Computed values

GeSi₂ [I4₁/amd, tetragonal], Si_Ge[0] center, 30-site supercell, μ_Ge at the Ge-rich limit by DFT-LDA (remark: doubtful: it includes the strain energy of another functional's geometry) => formation energy -0.04 eV
Cs₄Na₂Li₂Te₃Se [Fmm2, orthorhombic] by HSE (remark: doubtful: it includes the strain energy of another functional's geometry) => energy of mixing from Cs2NaLiTe2 and Cs2NaLiSe2 in the P-4m2 structure 7.051 meV/atom
Cs2TlVSe4 [I-42m], (100) surface, 4.2 Å film by r²SCAN+D3(BJ) => electron affinity 3.35 eV
cation-ordered rocksalt trilithium niobate, Fe_Nb center, substitution level 1/4 by LAK (remark: doubtful: it includes the strain energy of another functional's geometry) => substitution energy 6.02 eV
Ni5Pt4 [I4/mmm] by r²SCAN (remark: doubtful: it includes the strain energy of another functional's geometry) => formation energy -0.09 eV per atom
HfCoGe [P-62c, hexagonal] by DFT-LDA => density of states within about 0.4 eV of the Fermi level 0.452 states/eV per atom
BiSO [I4/mmm], neutral O vacancy, 30-atom cell, from the pure elements by HSE (remark: doubtful: it includes the strain energy of another functional's geometry) => formation energy 3.36 eV
TlIn₃Sc₄O₈ [Pm, monoclinic] by r²SCAN => energy of mixing from TlScO2 and InScO2 in the Ima2 structure -0.568 meV/atom
TiNb5W2Co4 [I4/mmm] by PBEsol+SOC => density of states within about 0.4 eV of the Fermi level 1.081 states/eV per atom, largest orbital moment on one atom, in size 0.058 μB
scandium orthotantalate [Pmn2₁, orthorhombic] by sX-LDA => calculated band gap 5.49 eV
Ge₃SiC₄ [Cm, monoclinic], (010) slab, 16.3-Å-thick slab by r²SCAN => work function 4.92 eV
Y2GaSi2 [P4/mbm], Cu substituting for Ga, 1 in 6 by HSE => density of states within about 0.4 eV of the Fermi level 0.282 states/eV per atom